First-principles data

When an In atom (bonded to 5 O at 2.03 to 2.38 Å) in amorphous indium gallium zinc oxide with an atomic ratio of In:Ga:Zn = 3:1:1 (sample 1, generated by quenching, no defect introduced) is calculated with DFT (r2SCAN) (remark: such values missed their lab check, which had only other elements; a learned potential made the glass; the sign means little, as η is near 1), the ¹¹⁵In quadrupolar coupling constant C_Q is -109 MHz and the η (EFG) is 0.99.
When an In atom (bonded to 5 O; 3.86 Å from the defect) at an O vacancy holding two H (charge +2; as one H on metal and a hydroxyl; the missing O was bonded to 4 Ga; nearest metals Ga at 1.8 Å, Ga at 2.0 Å, Ga at 2.2 Å, Ga at 2.2 Å and Ga at 3.3 Å) in amorphous In-Ga oxide (In:Ga = 1:2) is calculated with DFT (r2SCAN) (remark: such values missed their lab check, which had only other elements; a learned potential made the glass), the ¹¹⁵In quadrupolar coupling constant C_Q is -232 MHz and the η (EFG) is 0.46.